Formula & Symmetry & System & Method & Remark & Result \\
\hline
stannite-type copper cadmium tin selenide & - & +1.5% [001] uniaxial strain & DFT-PBEsol & - & lowest zone-center optical phonon frequency (negative if imaginary) 46.67 cm-1 \\
Al3Ga2InSb6 & P3m1 & under an applied pressure of 1 GPa & DFT-PBEsol & - & lowest zone-center optical phonon frequency (negative if imaginary) 26.02 cm-1 \\
InAl6Sb3As4 & C2/m & - & DFT-PBEsol & - & lowest zone-center optical phonon frequency (negative if imaginary) 44.01 cm-1 \\
tetragonal zircon bismuth vanadate & - & +0.8% [100] uniaxial strain & PBE0 & - & lowest zone-center optical phonon frequency (negative if imaginary) 36.29 cm-1 \\
InTlRb2O4 & P2/m & (010) in-plane biaxial strain of +2% & r2SCAN+D3(BJ)-ATM & - & lowest zone-center optical phonon frequency (negative if imaginary) 67.94 cm-1; relative permittivity εr (electronic contribution, averaged over directions) 4.201; long-wavelength refractive index n∞ averaged over polarisation directions 2.050 \\
PdSbAs & Pmn2_1 & - & PET-OMat-S (machine-learned potential) & doubtful: it relaxed to a cell whose proportions differ from the given one's by over 8% & lowest zone-center optical phonon frequency (negative if imaginary) 67.51 cm-1 \\
PdV2 & P4/nmm & under an applied pressure of 6 GPa & DFT (r2SCAN) & - & lowest zone-center optical phonon frequency (negative if imaginary) 91.55 cm-1 \\
Fe2SrS4 & I4/m & - & HSE03 & - & lowest zone-center optical phonon frequency (negative if imaginary) -64.82 cm-1 \\
InTl3K2I6 & C2 & - & DFT (r2SCAN) & - & lowest zone-center optical phonon frequency (negative if imaginary) 22.36 cm-1; relative permittivity εr (electronic contribution, averaged over directions) 4.437; long-wavelength refractive index n∞ averaged over polarisation directions 2.107 \\
In3NSb2 & P3m1 & - & DFT (r2SCAN) & - & lowest zone-center optical phonon frequency (negative if imaginary) 28.29 cm-1 \\
In2Pb3O5Se & P4/mmm & - & HSE12s & - & lowest zone-center optical phonon frequency (negative if imaginary) -157.8 cm-1 \\
Pb2MgSSe2 & Cmc2_1 & - & PET-MAD-S 1.6 (machine-learned potential) & - & lowest zone-center optical phonon frequency (negative if imaginary) 34.49 cm-1 \\